Simulation summary

We ran HSE06 on r2SCAN geometries on a Ga atom (bonded to 4 O; 2.92 Å from the defect) at an O vacancy holding two H (charge 0; as two H on metals; the missing O was bonded to 2 In, 1 Ga and 1 Zn; nearest metals In at 2.0 Å, In at 2.2 Å, Ga at 2.3 Å, Zn at 2.8 Å and Ga at 3.3 Å) in amorphous In-Ga-Zn oxide (In:Ga:Zn = 3:1:2) (remark: such values missed their lab check; a learned potential made the glass; includes a lasting rearrangement of the glass) and found that its ⁷¹Ga QCC (C_Q) is -19.7 MHz.
We ran HSE06 on r2SCAN geometries on a Ga atom (bonded to 4 O; 3.27 Å from the defect) at an O vacancy holding one H (charge -1; as H on metal; the missing O was bonded to 1 In, 1 Ga and 2 Zn; nearest metals Ga at 1.9 Å, Zn at 2.1 Å, In at 2.4 Å, Zn at 2.6 Å and In at 3.3 Å) in amorphous phase of In-Ga-Zn-O with 1:1:4 cation stoichiometry (remark: such values missed their lab check; a learned potential made the glass; it may ionize in a larger cell; metals trap two of the electrons, and in HSE06 such forms are almost never as stable as charge +1) and found that its ⁷¹Ga QCC (C_Q) is -14.2 MHz.
We ran r²SCAN on a Ga atom (bonded to 4 O; to 5 O without the defect; 3.54 Å from the defect) at interstitial H (charge -1; as a hydroxyl; nearest metals Ga at 2.4 Å, Ga at 2.5 Å, In at 2.6 Å, Ga at 2.7 Å and In at 2.9 Å) in amorphous phase of In-Ga-Zn-O with 2:3:1 cation stoichiometry (remark: such values missed their lab check; a learned potential made the glass; it may ionize in a larger cell; metals trap two of the electrons, and in HSE06 such forms are almost never as stable as charge +1; the sign means little, as η is near 1) and found that its ⁷¹Ga QCC (C_Q) is 17.8 MHz and its electric field gradient asymmetry parameter is 0.98.
We ran LAK on r2SCAN geometries on a Ga atom (bonded to 5 O; to 4 O without the defect; 3.36 Å from the defect) at an O vacancy with one H 2.5 Å away (charge -1; as H on metal; the missing O was bonded to 2 In, 1 Ga and 1 Zn; the metals nearest to the vacant site are In at 1.8 Å, In at 1.9 Å, In at 2.7 Å, In at 3.3 Å and Ga at 3.6 Å) in amorphous phase of In-Ga-Zn-O with 5:1:3 cation stoichiometry (remark: such values missed their lab check; a learned potential made the glass; it may ionize in a larger cell; metals trap two of the electrons, and in HSE06 such forms are almost never as stable as charge +1) and found that its ⁷¹Ga QCC (C_Q) is 11.1 MHz.
When a Ga atom (bonded to 5 O at 1.86 to 2.13 Å) in amorphous InGaO_x (In/Ga = 1/1) (pristine, quenched model 6) is calculated with HSE06 on r2SCAN geometries (remark: such values missed their lab check; a learned potential made the glass), the ⁷¹Ga QCC (C_Q) is 12.4 MHz.
When a Ga atom (bonded to 4 O; 3.68 Å from the defect) at an O vacancy holding one H (charge -1; as H on metal; the missing O was bonded to 1 In, 1 Ga and 1 Zn; nearest metals Zn at 1.7 Å, Ga at 1.9 Å, In at 2.6 Å, Ga at 3.0 Å and Ga at 3.4 Å) in amorphous phase of In-Ga-Zn-O with 1:2:1 cation stoichiometry is calculated with LAK on r2SCAN geometries (remark: such values missed their lab check; a learned potential made the glass; it may ionize in a larger cell; metals trap two of the electrons, and in HSE06 such forms are almost never as stable as charge +1), the ⁷¹Ga QCC (C_Q) is 15.9 MHz.
We ran r²SCAN on a Ga atom (bonded to 4 O at 1.79 to 1.92 Å) in amorphous GaZnO_x (Ga/Zn = 1/1) (pristine, quenched model 6) (remark: such values missed their lab check; a learned potential made the glass) and found that its ⁷¹Ga QCC (C_Q) is -24.8 MHz and its electric field gradient asymmetry parameter is 0.33.
We ran LAK on r2SCAN geometries on a Ga atom (bonded to 5 O; 3.73 Å from the defect) at an O vacancy with one H 4.0 Å away (charge -1; as H on metal; the missing O was bonded to 2 Ga and 2 Zn; the metals nearest to the vacant site are Ga at 1.3 Å, Zn at 1.8 Å, Zn at 2.0 Å, Zn at 3.1 Å and Ga at 3.6 Å) in amorphous phase of In-Ga-Zn-O with 1:3:6 cation stoichiometry (remark: such values missed their lab check; a learned potential made the glass; metals trap two of the electrons, and in HSE06 such forms are almost never as stable as charge +1; includes a lasting rearrangement of the glass) and found that its ⁷¹Ga QCC (C_Q) is 8.3 MHz.
When a Ga atom (bonded to 5 O; 3.59 Å from the defect) at an O vacancy (charge 0; the missing O was bonded to 3 Ga; nearest metals Ga at 1.6 Å, Ga at 1.7 Å, Ga at 2.1 Å, Zn at 2.8 Å and Ga at 3.0 Å) in amorphous GaZnO_x (Ga/Zn = 5/1) is calculated with HSE06 on r2SCAN geometries (remark: such values missed their lab check; a learned potential made the glass), the ⁷¹Ga QCC (C_Q) is 22.6 MHz.
We ran r²SCAN on a Ga atom (bonded to 4 O at 1.82 to 1.89 Å) (the higher in coupling of 2 such) in amorphous phase of In-Ga-Zn-O with 4:1:1 cation stoichiometry (pristine, quenched model 7) (remark: such values missed their lab check; a learned potential made the glass) and found that its ⁷¹Ga QCC (C_Q) is 13.2 MHz and its electric field gradient asymmetry parameter is 0.44.
When a Ga atom (bonded to 4 O at 1.80 to 1.88 Å) (the higher in coupling of 2 such) in amorphous Ga-Zn oxide (Ga:Zn = 2:1) (defect-free, quenched sample 4) is calculated with r²SCAN (remark: such values missed their lab check; a learned potential made the glass), the ⁷¹Ga QCC (C_Q) is 11.9 MHz and the electric field gradient asymmetry parameter is 0.33.
We ran HSE06 on r2SCAN geometries on a Ga atom (bonded to 4 O at 1.83 to 1.88 Å) (the lower in coupling of 2 such) in Ga2O3 in the amorphous phase (pristine, quenched model 5) (remark: such values missed their lab check; a learned potential made the glass) and found that its ⁷¹Ga QCC (C_Q) is 10.6 MHz.
We ran HSE06 on r2SCAN geometries on a Ga atom (bonded to 4 O; 2.24 Å from the defect) at an O vacancy (charge +2; the missing O was bonded to 3 Ga; nearest metals Ga at 1.4 Å, Ga at 2.2 Å, Ga at 2.4 Å, Ga at 3.4 Å and Ga at 3.5 Å) in amorphous InGaO_x (In/Ga = 1/5) (remark: such values missed their lab check; a learned potential made the glass; the structure isn't a minimum in HSE06; includes a lasting rearrangement of the glass) and found that its ⁷¹Ga QCC (C_Q) is 22.2 MHz.
When a Ga atom (bonded to 4 O; to 5 O without the defect; 3.77 Å from the defect) at an O vacancy with one H 2.7 Å away (charge -1; as H on metal; the missing O was bonded to 1 In and 3 Zn; the metals nearest to the vacant site are In at 1.4 Å, Zn at 2.2 Å, Zn at 2.4 Å, Zn at 3.0 Å and In at 3.2 Å) in InGaZnO4 in the amorphous phase is calculated with HSE06 on r2SCAN geometries (remark: such values missed their lab check; a learned potential made the glass; metals trap two of the electrons, and in HSE06 such forms are almost never as stable as charge +1; includes a lasting rearrangement of the glass), the ⁷¹Ga QCC (C_Q) is 28.4 MHz.
When a Ga atom (bonded to 6 O; 2.66 Å from the defect) at interstitial H (charge -1; as a hydroxyl; nearest metals Ga at 2.3 Å, Ga at 2.5 Å, Ga at 2.5 Å, Ga at 2.6 Å and Ga at 2.7 Å) in amorphous phase of In-Ga-Zn-O with 1:4:1 cation stoichiometry is calculated with r²SCAN (remark: such values missed their lab check; a learned potential made the glass; it may ionize in a larger cell; metals trap two of the electrons, and in HSE06 such forms are almost never as stable as charge +1), the ⁷¹Ga QCC (C_Q) is 14.1 MHz and the electric field gradient asymmetry parameter is 0.85.
We ran HSE06 on r2SCAN geometries on a Ga atom (bonded to 4 O; 3.14 Å from the defect) at an O vacancy holding one H (charge -1; as H on metal; the missing O was bonded to 1 Ga and 2 Zn; nearest metals Zn at 1.4 Å, Ga at 1.6 Å, Zn at 2.3 Å, Zn at 3.2 Å and Zn at 3.3 Å) in amorphous GaZnO_x (Ga/Zn = 1/2) (remark: such values missed their lab check; a learned potential made the glass; metals trap two of the electrons, and in HSE06 such forms are almost never as stable as charge +1; the sign means little, as η is near 1) and found that its ⁷¹Ga QCC (C_Q) is 26.7 MHz.
We ran r²SCAN on a Ga atom (bonded to 4 O at 1.81 to 1.88 Å) in amorphous In-Ga-Zn oxide (In:Ga:Zn = 2:1:3) (defect-free, quenched sample 5) (remark: such values missed their lab check; a learned potential made the glass) and found that its ⁷¹Ga QCC (C_Q) is -18.4 MHz and its electric field gradient asymmetry parameter is 0.58.
We ran LAK on r2SCAN geometries on a Ga atom (with a share of the trapped electrons; neighbours O at 1.88, 1.90 and 1.91 Å; nearest metal In at 2.68 Å; 1.76 Å from the defect) at an O vacancy (charge 0; the missing O was bonded to 1 In, 2 Ga and 1 Zn; nearest metals Ga at 1.8 Å, In at 1.8 Å, Zn at 2.5 Å, Ga at 2.5 Å and Ga at 3.5 Å) in amorphous phase of In-Ga-Zn-O with 3:2:1 cation stoichiometry (remark: such values missed their lab check; a learned potential made the glass) and found that its ⁷¹Ga QCC (C_Q) is -15.7 MHz and its electric field gradient asymmetry parameter is 0.39.
We ran HSE06 on r2SCAN geometries on a Ga atom (bonded to 5 O at 1.87 to 1.98 Å) in amorphous In-Ga oxide (In:Ga = 1:2) (defect-free, quenched sample 5) (remark: such values missed their lab check; a learned potential made the glass) and found that its ⁷¹Ga QCC (C_Q) is -17.2 MHz.
When a Ga atom (bonded to 4 O at 1.83 to 1.87 Å) in amorphous GaZnO_x (Ga/Zn = 1/5) (pristine, quenched model 5) is calculated with r²SCAN (remark: such values missed their lab check; a learned potential made the glass), the ⁷¹Ga QCC (C_Q) is -9.6 MHz and the electric field gradient asymmetry parameter is 0.86.
When a Ga atom (bonded to 4 O; 3.86 Å from the defect) at interstitial H (charge +1; as a hydroxyl; nearest metals Zn at 2.5 Å, Zn at 2.5 Å, Ga at 2.5 Å, In at 2.7 Å and In at 3.2 Å) in amorphous phase of In-Ga-Zn-O with 2:1:2 cation stoichiometry is calculated with r²SCAN (remark: such values missed their lab check; a learned potential made the glass), the ⁷¹Ga QCC (C_Q) is 9.4 MHz and the electric field gradient asymmetry parameter is 0.58.
When a Ga atom (bonded to 4 O at 1.82 to 1.86 Å) (the highest in coupling of 3 such) in amorphous phase of In-Ga-Zn-O with 1:3:2 cation stoichiometry (pristine, quenched model 8) is calculated with HSE06 on r2SCAN geometries (remark: such values missed their lab check; a learned potential made the glass), the ⁷¹Ga QCC (C_Q) is 16.5 MHz.
When a Ga atom (neighbours O at 1.89, 1.95, 1.97 and 1.98 Å; H at 1.65 Å; nearest metal Ga at 3.10 Å; 1.65 Å from the defect) at an O vacancy holding one H (charge +1; as H on metal; the missing O was bonded to 1 In and 2 Ga; nearest metals In at 1.6 Å, Ga at 1.9 Å, Ga at 3.2 Å, In at 3.2 Å and Ga at 3.3 Å) in amorphous InGaO_x (In/Ga = 2/1) is calculated with HSE06 on r2SCAN geometries (remark: such values missed their lab check; a learned potential made the glass; includes a lasting rearrangement of the glass; the sign means little, as η is near 1), the ⁷¹Ga QCC (C_Q) is 10.0 MHz and the electric field gradient asymmetry parameter is 0.96.
When a Ga atom (bonded to 4 O; 3.29 Å from the defect) at interstitial H (charge -1; as H on metal; nearest metals Ga at 1.7 Å, In at 1.9 Å, Zn at 2.8 Å, Zn at 2.9 Å and Zn at 3.2 Å) in amorphous phase of In-Ga-Zn-O with 1:1:2 cation stoichiometry is calculated with LAK on r2SCAN geometries (remark: such values missed their lab check; a learned potential made the glass; usually not the lowest form at this charge; the sign means little, as η is near 1), the ⁷¹Ga QCC (C_Q) is 15.2 MHz.